Computed values

Calculations on an antiparallel bilayer of H-WTe2 in AbA BaB stacking (stacking written from the bottom layer up, anion sites capitalized) with optB86b-vdW (remark: not checked against measurements) yield an ω_shear (rigid layers) of 16.3 cm^-1 and an interlayer breathing mode frequency in the rigid-layer approximation of 23.7 cm^-1.